ZrNbI₄ (Cm), wavelength: 633, thickness: 10; PBE+D3, from the optical spectrum; free-carrier plasma energy 1.54 eV